DFT results

Ca3Cu2Mg2P4 (#164) by EV93 -> onset of strong absorption (10 per μm) 2.059 eV, reflectance at 589 nm 40.38 %, refractive index at 589 nm 4.404, extinction coefficient at 589 nm 0.586, refractive index at 193 nm 1.576, extinction coefficient at 193 nm 2.275
Cu3InPbS4 (#40) by r2SCANh -> onset of strong absorption (10 per μm) 2.373 eV, reflectance at 589 nm 31.55 %, refractive index at 589 nm 3.545, extinction coefficient at 589 nm 0.243, refractive index at 193 nm 2.357, extinction coefficient at 193 nm 2.007
BaHgKSb (#131) by r2SCAN -> onset of strong absorption (10 per μm) 1.245 eV, reflectance at 589 nm 49.87 %, refractive index at 589 nm 3.533, refractive index at 193 nm 1.343, extinction coefficient at 193 nm 1.462
LuAP (LuAlO3) (#160), constrained to the BiAlO3 lattice by rSCAN -> onset of strong absorption (10 per μm) 5.680 eV, reflectance at 589 nm 11.59 %, refractive index at 589 nm 2.033, extinction coefficient at 589 nm 0.000, refractive index at 193 nm 2.788, extinction coefficient at 193 nm 0.771 [measured: unstrained LuAlO3 (Pnma): refractive index = 1.94 (single crystal, at 365 nm, Ce-activated)]
Mg2PbTe4Zn (#6), +1.5% uniaxial deformation along [100] by TPSSh -> onset of strong absorption (10 per μm) 2.470 eV, reflectance at 589 nm 28.23 %, refractive index at 589 nm 3.267, extinction coefficient at 589 nm 0.046, refractive index at 193 nm 1.661, extinction coefficient at 193 nm 2.140
F6Fr2Ni (#225) by HSE06 -> onset of strong absorption (10 per μm) 4.635 eV, reflectance at 589 nm 5.217 %, refractive index at 589 nm 1.592, extinction coefficient at 589 nm 0.000, refractive index at 193 nm 2.242, extinction coefficient at 193 nm 1.016
K2PbSnGeS4 (Cm), on the lattice of K2PbSnGeSe4 by PBEsol -> onset of strong absorption (10 per μm) 1.481 eV, reflectance at 589 nm 27.05 %, refractive index at 589 nm 3.038, extinction coefficient at 589 nm 0.594, refractive index at 193 nm 1.152, extinction coefficient at 193 nm 1.709
zircon-type lutetium phosphate (#141) by PBEsol -> onset of strong absorption (10 per μm) 6.663 eV, reflectance at 589 nm 9.714 %, refractive index at 589 nm 1.906, extinction coefficient at 589 nm 0.000, refractive index at 193 nm 2.463, extinction coefficient at 193 nm 0.006 [measured: refractive index = 1.855 (at 589 nm, along c)]
rhombohedral LaAlO3 (R-3c), +1.5% shear strain between [0001] and [11-20] by r2SCAN -> onset of strong absorption (10 per μm) 5.346 eV, reflectance at 589 nm 12.80 %, refractive index at 589 nm 2.114, extinction coefficient at 589 nm 0.000, refractive index at 193 nm 2.374, extinction coefficient at 193 nm 0.955 [measured: unstrained LaAlO3 (R-3c): refractive index = 2 (single crystal, at 611 nm)]
ordered Si0.5Ge0.5O2 (#82) by mBJ -> onset of strong absorption (10 per μm) 8.706 eV, reflectance at 589 nm 2.842 %, refractive index at 589 nm 1.405, extinction coefficient at 589 nm 0.000, refractive index at 193 nm 1.494, extinction coefficient at 193 nm 0.000
lithium hydrogen selenide (LiHSe) (#9) by WC -> onset of strong absorption (10 per μm) 4.332 eV, reflectance at 589 nm 13.14 %, refractive index at 589 nm 2.138, extinction coefficient at 589 nm 0.000, refractive index at 193 nm 2.474, extinction coefficient at 193 nm 1.772
Ca2La3YO8 (Amm2) by HSE06 -> onset of strong absorption (10 per μm) 5.673 eV, reflectance at 589 nm 12.81 %, refractive index at 589 nm 2.115, extinction coefficient at 589 nm 0.000, refractive index at 193 nm 2.997, extinction coefficient at 193 nm 0.863